We ran r2SCAN meta-GGA on the (010) surface of Zn3WN4 in Pmn21 (ending in Zn2N2 over ZnWN) and found that its surface energy is 0.99 J m⁻².

When the (100) surface of Cs3NiF7 in P4/mbm (ending in Cs over F) is calculated with r²SCAN+U, the surface energy is 0.18 J m⁻².

When Ho₂In(112̄0) in No. 194 (Ho₂In-terminated, with Ho₂In beneath) is calculated with r2SCAN meta-GGA, the surface energy is 0.99 J m⁻².

When tetragonal dimagnesium cobalt pentahydride(201) (terminated by 2 H (out of CoH₄), with a half layer of Mg₂H₂, CoH₂ (out of CoH₄) and 2 Mg beneath) is calculated with r2SCAN meta-GGA, the surface energy is 0.79 J m⁻².

We ran r²SCAN+U on BCsFeO₁₁P₃(001) in No. 62 (terminated by 2 O, with O beneath) and found that its surface energy is 0.51 J m⁻².

When Ru₂Sn₃(001) in No. 116 (terminated by a half layer of RuSn₂, with Ru beneath) is calculated with r2SCAN meta-GGA, the surface energy is 1.60 J m⁻².

When BLa₂Rh₆(111) in No. 225 (LaRh₃-terminated, with B beneath) is calculated with r2SCAN meta-GGA, the surface energy is 1.55 J m⁻².

We ran r2SCAN meta-GGA on the (10-10) surface of Nb3VS6 in P6322 (ending in half a plane of Nb2S4 over Nb2VS4) and found that its surface energy is 1.66 J m⁻².

We ran r2SCAN meta-GGA on a (100)-oriented surface of padmaite (BiPdSe) (BiSe-terminated, with Pd beneath) and found that its surface energy is 0.51 J m⁻².

When the (100) surface of YNi2Si in Pnma (ending in Y over Si) is calculated with r2SCAN meta-GGA, the surface energy is 1.80 J m⁻².

When the (01-12) surface of LaScRh2Ga2 in P-3m1 (ending in Rh over Ga) is calculated with r2SCAN meta-GGA, the surface energy is 1.17 J m⁻².

We ran r2SCAN meta-GGA on Au₂Sr₃(101̄1) in No. 148 (Au-terminated, with Sr beneath) and found that its surface energy is 0.47 J m⁻².

We ran r²SCAN+rVV10 on CNb₂S₂(0001) in No. 166 (S-terminated, with Nb beneath) and found that its surface energy is 0.21 J m⁻².

We ran r2SCAN meta-GGA on CuEuIn₄(112) in No. 63 (In-terminated, with Cu beneath) and found that its surface energy is 0.67 J m⁻².

When the (001) surface of LiBa2N in P42/nmc (ending in BaN over Ba) is calculated with r²SCAN+rVV10, the surface energy is 0.34 J m⁻².

We ran r²SCAN+rVV10 on As₃Ba(001) in No. 12 (Ba-terminated, with As beneath) and found that its surface energy is 0.50 J m⁻².

We ran r2SCAN meta-GGA on InMg₃(0001) in No. 194 (InMg3-terminated, with InMg3 beneath) and found that its surface energy is 0.52 J m⁻².

We ran r2SCAN meta-GGA on NbO₄Ta(100) in No. 12 (O-terminated, with Nb beneath) and found that its surface energy is 1.31 J m⁻².

We ran r2SCAN meta-GGA on the (0001) surface of NiAs-type PtSn in P63/mmc (ending in half a plane of Sn over Pt) and found that its surface energy is 1.65 J m⁻².

When the (001) surface of post-perovskite MgGeO3 in Cmcm (ending in half a plane of MgO over O) is calculated with r2SCAN meta-GGA, the surface energy is 1.32 J m⁻².

We ran r2SCAN meta-GGA on Bi₂Li₃Pr(0001) in No. 164 (terminated by a half layer of Li, with Li and Bi beneath) and found that its surface energy is 0.46 J m⁻².

When Ba₃GaO(001) in No. 62 (terminated by 2 Ba, with Ba beneath) is calculated with r²SCAN+rVV10, the surface energy is 0.59 J m⁻².

We ran r2SCAN meta-GGA on the (001) surface of Hf2Te in C2/m (ending in HfTe over Te) and found that its surface energy is 0.61 J m⁻².

When TaV₄W(100) in No. 216 (terminated by a half layer of Ta, with 2 V beneath) is calculated with r2SCAN meta-GGA, the surface energy is 3.34 J m⁻².